DFT results

Calculations on Na$_5$TaO$_5$ in C2/c, no. 15 (temperature: 300) with HSE06 hybrid DFT yield a largest principal value of the lattice thermal conductivity tensor at 300 K (HSE06, phonon BTE) of 3.40 W/(m·K), an average lattice thermal conductivity without isotope scattering at 300 K from the Boltzmann transport equation using HSE06 of 2.77 W/(m·K), a four-phonon scattering rate normalized to the total rate for heat-carrying phonons at 300 K (BTE at the HSE06 level) of 7.7 %, a cutoff MFP giving half of the total lattice thermal conductivity at 300 K by the BTE with the HSE06 hybrid functional of 19.3 nm, a HSE06 lattice thermal conductivity in the a direction at 300 K from the phonon BTE of 3.17 W/(m·K) and a phononic thermal conductivity κ$_{ph}$ parallel to the crystallographic b axis at 300 K from the BTE at the HSE06 level of 2.27 W/(m·K).
With AMSET without the carriers' screening of phonons (r2SCAN's bands fitted to HSE06's, with spin-orbit coupling), we obtain for Ca$_3$(BO$_3$)P in P6$_3$/mmc, no. 194 a fraction of hole scattering due to polar phonons in the pure crystal at 900 K of 86 %, an AMSET peak σS² along the most favorable axis divided by σS² along the least favorable axis at equal p-type doping and 900 K of 3.9, an AMSET best-axis power factor S²σ at optimal hole doping at 900 K of 11.6 μW/(cm K²), an AMSET electrical conductivity at 900 K for a hole concentration of 10¹⁹ cm⁻³ of 1 S/cm and a hole mobility at p = 10¹⁹ cm⁻³ and 900 K (AMSET) of 1 cm2/V·s.
Calculations on Mg$_2$CdSe$_3$ in Cc, no. 9 with r2SCANh yield a theoretical VBM–CBM gap of 3.02 eV.
With r2SCAN meta-GGA, we obtain for La$_2$Mn$_2$Co$_{15}$ in R$\bar{3}$m, no. 166 a B$_0$ of 135 GPa.
Calculations on AgMoO$_2$(AsO$_4$) in P2$_1$2$_1$2$_1$, no. 19 with Boltzmann equation in the hybrid HSE06 yield a HSE06 average phonon linewidth-to-frequency ratio at 300 K of 9.1 %.
With r2SCANh, we obtain for AcBiO3 in P21/c an ε$_∞$ of 4.99, a frequency of the lowest-lying optic mode at the zone centre of -73 1/cm and a maximum zone-center phonon frequency with LO-TO splitting of 610 1/cm.
Calculations on Ru$_3$GaGe$_2$ in P4/mmm, no. 123 with r2SCAN meta-GGA yield a ρ(300 K) of 7.2 μΩ·cm.
Calculations on Sc$_2$AgSi$_2$ in P4/mbm, no. 127 with r2SCAN+rVV10 yield an energy width of the hyperbolic regime of 0.00 eV, a metric chroma (C*) of 1, a lightness L* of 75, a colour coordinate a* of 0.00, a CIELAB yellow-blue coordinate b* of 1 and a smallest principal plasma frequency ħω_p of 3.52 eV.
With r2SCAN meta-GGA, we obtain for La2PtGe in P21/m a cell volume per atom of 26.8 Å³/atom.
Calculations on ZrTe$_2$O$_8$ in C2/c, no. 15 with r2SCAN meta-GGA yield a formation enthalpy of -1.66 eV atom⁻¹.
With HSE06 hybrid DFT, we obtain for Mg$_4$Ti$_3$O$_{10}$ in Pbca, no. 61 a net spin moment of 0.00 μB/atom.
With r2SCAN+rVV10, we obtain for ZrNi$_2$Be$_3$ in P6/mmm, no. 191 a cell volume per atom of 11.1 Å³/atom.